DFT results

Within DFT (r2SCAN), a dilute Ag impurity in W is found to have an enthalpy of solution of Ag substituting for W of 2.67 eV, an E_sol(Ag_W) at the solubility limit of 2.67 eV and a change in supercell volume on replacing one tungsten atom with silver of 1.0 Å³.